Simulation summary

WSe2 (tungsten diselenide) in P63/mmc, 2H, tensile loading ∥ [0001], uniaxial stress state | optB88-vdW | true axial stress σ_t under 12.5% tensile strain: 1.55 GPa | true axial stress σ_t under 15% tensile strain: 1.50 GPa
Ge3≡Ge• dangling bond near the GeO2/Ge(001) interface, 0.9 Å into the Ge from interface 1, total charge 0, reaction: Ge• + HCl → Ge-Cl + H | LC-ωPBE (remark: one path at one site in one model; an end point may not be fully relaxed; may include a change elsewhere in the stack; not checked against measurements) | energy of the reaction-path starting point relative to the neutral dangling bond and HCl at infinite separation: 0.62 eV | energy of the transition state with respect to the neutral dangling bond plus free HCl: 2.14 eV | energy of the reaction-path end point relative to the neutral dangling bond and HCl at infinite separation: 1.54 eV | reaction energy referenced to isolated reactants, with the products fully separated: 1.48 eV
(0001)-oriented β-Si3N4 with 6.0 NH2 and 6.0 NH surface species per nm², band of the rock of CH3 bonded to N (the 2nd highest in wavenumber of 3 such; one mode per cell) at the reacting site after the step N-H* + Mo(NtBu)2(NMe2)2 → N-Mo(NtBu)2(NMe2)* + HNMe2, in-plane cell area of 1.5 nm² | GGA-PBEsol (remark: such values missed their lab check in r2SCAN+rVV10; the product may have lower forms) | vibrational frequency in the harmonic approximation: 1089 cm^-1
H transfer to the surface (SiH4* → SiH3* + H*) on the Si-terminated Mo3Si(110) slab with a preadsorbed F layer of 17.7 atoms nm⁻², in-plane cell area 1.35 nm² | harmonic transition-state theory on optB88-vdW//rev-vdW-DF2 (remark: the same calculation in rev-vdW-DF2 missed its lab check on clean surfaces' barriers; the surface itself rearranges; the layer rearranges into a higher form than its reference, and a lower one may exist; the barrier may be too high, as the path starts above the reactants' lowest state) | log10 of the reverse reaction rate per site in s⁻¹ at unit coverages and 300 °C: 7.3
4H-silicon carbide in P63mc, silver atom occupying a silicon lattice site (Ag_{Si}), 4H polytype, charge -1, spin 1, on the hexagonal site of Si, about C3v symmetry, nucleus: C with 4 Si at 1.87 to 1.89 Å, 2.91 Å from the atom with the most spin, mean of 6 alike | r²SCAN on HSE06 geometries (remark: in a test radical the isotropic part was over 25% off the all-electron value) | isotropic ¹³C hyperfine coupling constant: 8.79 MHz | dipolar ¹³C hyperfine coupling constant T (A∥ = a_iso + 2T): 2.33 MHz
a-Al2O3 surface at a coverage of 7.2 OH/nm², band of the O-H stretch of weakly hydrogen-bonded OH bonded to Al (one mode per cell) at the reacting site after the step O-H* + HfCl4 → O-HfCl3* + HCl, in-plane cell area of 1.1 nm² | rev-vdW-DF2 (remark: such values missed their lab check in r2SCAN+rVV10; one small patch, and a learned potential made the glass; other bonds also changed, which the equation doesn't show; the product may have lower forms) | vibrational frequency in the harmonic approximation: 3672 cm^-1
Si–Br bond cleavage by F⁻ in Si(SiH3)3–Br (a cluster model of halogen-etched silicon) in aqueous solution, 6 additional explicit water molecules, 1 M etchant, associative mechanism | LC-ωPBE-D3(BJ)/SMD//B3LYP-D4 (remark: this method missed its lab check; the change with temperature is unreliable; rough, as its top isn't a saddle) | lg(k/s⁻¹) per bond from Eyring theory at 80 °C and c(etchant) = 1 mol/L: 7.5
Sb2Te3 (antimony telluride), primary Te recoil, tetradymite structure, primary knock-on atom coordinated by 3 Sb, 140-atom simulation cell at 0 K with the r2SCAN+rVV10 lattice, Miller-Bravais recoil direction [0.93 -1 0.07 -0.01], 36° from the nearest bond direction, straight-line path passing 1.8 Å from the Sb atom 2.4 Å ahead, single 8.29 eV recoil event | r²SCAN (remark: not checked against measurements) | max. PE over trajectory frames (perfect lattice taken as zero): 6.47 eV
clean Cu(111) surface, surface Cu atom (bonded to 9 Cu, and to 2 C of the adsorbate; 0.2 Å above the adsorbate-free surface's top heavy atom) beside the adsorbed product of the step C5H5* → C5H4* + H* (earlier: Cp is adsorbed alone), θ = 1.14 nm⁻² | r²SCAN ΔSCF on r²SCAN+rVV10 geometries (remark: its lab check passed, but had no case like this; the product may have lower forms) | Cu 2p3/2 BE (vs. E_F, one-point calibration to experiment): 932.58 eV | ΔE_B(Cu 2p3/2) relative to the substrate line: -0.22 eV | initial-state contribution to the Cu 2p3/2 core-level shift relative to the substrate peak: -0.33 eV | ΔBE_final(Cu 2p3/2) vs. substrate peak: 0.11 eV
gas-phase MoO2(CH3)Cl···Al(CH3)3 adduct formed prior to ligand exchange to MoO2(CH3)2 and Al(CH3)2Cl, spin-zero state | ωB97M-V//ωB97X-D3(BJ) (remark: not checked against measurements) | ΔH_298 with respect to the isolated reactants: -81.3 kJ/mol
Si on Ga's site with added H near the interface of Al2SiO5 on GaN(0001), distance from interface 1 3.5 Å, within GaN, (0001) Ga-face in contact with Al2SiO5 | r²SCAN (remark: one site in one model; not checked against measurements) | energy to release H into an interstitial site 5.1 Å into GaN, Fermi level at the GaN conduction-band minimum: 0.53 eV
gaseous Ga(NEt2)3, name: tris(diethylamido)gallium | G0W0@ωB97X-D3(BJ)//ωB97X-D3(BJ) (remark: not checked against measurements) | negative of the energy of occupied level 2 relative to vacuum, counted from the highest, degenerate levels grouped: 7.9 eV | negative of the energy of occupied level 3 relative to vacuum, counted from the highest, degenerate levels grouped: 8.4 eV | negative of the energy of occupied level 4 relative to vacuum, counted from the highest, degenerate levels grouped: 10.7 eV | negative of the energy of occupied level 5 relative to vacuum, counted from the highest, degenerate levels grouped: 11.9 eV | negative of the energy of occupied level 6 relative to vacuum, counted from the highest, degenerate levels grouped: 12.4 eV | negative of the energy of occupied level 7 relative to vacuum, counted from the highest, degenerate levels grouped: 12.7 eV